First-principles data

* Al3GaP4 (P-43m), Ni_Ga, alloy with an ordered atomic arrangement: HSE06 (remark: this method missed its lab check on levels) zero-phonon line for electron capture in charge state 0 1.63 eV, lattice reorganization energy λ (e⁻ capture, initial q = 0) 0.21 eV, avg. phonon energy (e⁻ capture at q = 0) 41 meV, Huang–Rhys factor S (lower bound, electron capture, q = 0) 5.2, classical electron capture barrier ΔEb (initial charge 0) 2.40 eV, PL peak position for radiative electron capture by the 0 charge state 1.42 eV
* β-Ga2O3 (010) surface without adsorbates, Si atom (in Cl4Si2; bonded to 2 Cl and Si, and to O of the surface; Si-Cl 2.05 to 2.09 Å, Si-Si 2.36 Å, Si-surface O 1.64 Å) of reacted Si2Cl6 (split into Cl4Si2 (on O) and 2 × Cl (on Ga)), adsorbate coverage of 0.73 per nm²: r²SCAN on r²SCAN+rVV10 geometries (remark: the surface is metastable, as it has a lower form; other products may be lower) ground-state q_Bader(Si) 1.97 e, q_Bader(Si) with the core hole (hole charge included) 1.61 e, gain in QTAIM electron population of the adsorbate due to the core hole (exaggerates the charge transfer) 0.33